Formula  Case  Functional  Remark  Axial ⁹³Nb hyperfine coupling b (A∥ = a + 2b) [MHz]
monoclinic ZrO2  Nb_Zr–Si_Zr complex, charge 0, spin 1/2, about C1 symmetry, nucleus: Nb with 7 O at 2.00 to 2.51 Å, part of the defect and with the most spin  DD-PBE0 on HSE06 geometries  transition-metal guests' couplings missed their lab check; the orbital term is left out, and may be large  95.3